Computed values

| Crystal | Symmetry | Case | Theory | Remark | Specific surface energy [J/m2] |
|---|---|---|---|---|---|
| Pb3SSeTe | C2/m | (100) surface, 13.0 Å film | HSE06 | - | 0.22 |
| SrS₂ | C2/c | (010) surface, 9.0 Å thick layer | r2SCAN+rVV10 | - | 0.87 |
| Mn₂HfP₂ | I4/mmm | (100) surface, 7.6 Å thick layer | r2SCAN | doubtful | 1.94 |
| WHfSi₂C₄ | P3m1 | (112̄0) surface, 4.8 Å thick layer | r2SCAN+SOC | doubtful: it includes the strain energy of another functional's geometry | 1.84 |